| Formula | System | Method | Remark | Result |
|---|---|---|---|---|
| a-SiO2 with an OH site density of 4.1 sites/nm² | reaction BuNH2 → C4H10N* + H* (by N-H scission, opening one of the surface's Si-O bonds; BuNH2 = butylamine), 1.45 nm² cell | HSE06-D3(BJ)//r2SCAN+rVV10 | not checked against measurements; one patch of a glass that a learned potential made; the slab has a lower form | E(adsorbed products) − E(separated reactants) -0.64 eV |
| dissociation of adsorbed SiI3 into SiI2* and I* on Si-terminated NbSi2(10-12) | - | r2SCAN+rVV10//rev-vdW-DF2 | not checked against measurements; the surface itself rearranges | energy change of the surface reaction, each species adsorbed on its own -0.92 eV |
| clean (0001) facet of Ru | reaction HfCp(NMe2)3 → C11H22HfN3* + H* (by C-H scission; HfCp(NMe2)3 = (cyclopentadienyl)tris(dimethylamido)hafnium) at a full inhibitor layer of ethanol (bound by EtOH → C2H5O* + ½ H2; 5.7 per nm²), less one molecule per cell,, 1.57 nm² cell | optB88-vdW//r2SCAN+rVV10 | not checked against measurements; the inhibitors move aside, over an unknown barrier | E(adsorbed products) − E(separated reactants) 0.06 eV |
| the reaction CCOH* → CCO* + H* on Ir(211) | - | rev-vdW-DF2 | not checked against measurements | energy change of the surface reaction, each species adsorbed on its own -0.12 eV |
| MoF6* + H* -> MoF5* + HF* step on the Si-terminated Mo3Si(110) slab | - | rev-vdW-DF2 | this method puts whole depositions too far uphill | energy change of the surface reaction, each species adsorbed on its own -0.26 eV |
| reaction Ni(CH2CHCH2)(Cp)* → Ni(CH2CHCH)(Cp)* + H* on Ni-terminated δ-Ni2Si(100) (axes b < a < c) | - | RPBE//rev-vdW-DF2 | this method puts whole depositions too far uphill | energy change of the surface reaction, each species adsorbed on its own 0.23 eV |
| CH3CH(a) → CH2CH(a) + H(a) on CoAl(110)-Al/Co | - | RPBE//rev-vdW-DF2 | not checked against measurements | energy change of the surface reaction, each species adsorbed on its own -0.33 eV |
| breakdown of CHCH(C)O already adsorbed on molybdenum (111) into CHCHO* and adsorbed C | - | rev-vdW-DF2 | not checked against measurements | energy change of the surface reaction, each species adsorbed on its own 0.22 eV |
| cleavage of fluorine from surface-bound SiF3I, with SiF2I and F both staying adsorbed, on tetragonal WSi2(112) terminated by silicon | - | rev-vdW-DF2 | not checked against measurements | energy change of the surface reaction, each species adsorbed on its own -1.16 eV |
| the reaction NHN* → NH* + N* on W(110) | - | optB88-vdW//rev-vdW-DF2 | not checked against measurements | energy change of the surface reaction, each species adsorbed on its own -2.33 eV |
| amorphous Ta2O5 with 4.7 OH per nm² | reaction Mo(NMe2)4 → Mo(NMe2)3* + NMe2* (with one of the surface's OH2 pulled off it and onto the Mo in the product's settled form; Mo(NMe2)4 = tetrakis(dimethylamido)molybdenum), 1.27 nm² cell | optB88-vdW//r2SCAN+rVV10 | not checked against measurements; one patch of a glass that a learned potential made; the slab has a lower form | ΔEr for forming the adsorbed products from the non-interacting reactants, with the surface annealed -1.62 eV |
| dissociation of adsorbed CH3C(O)2CHC(CH3)O into adsorbed CH3C(O)2CHC(CH2)O and H on Rh(211) | - | RPBE//rev-vdW-DF2 | not checked against measurements | energy change of the surface reaction, each species adsorbed on its own -0.29 eV |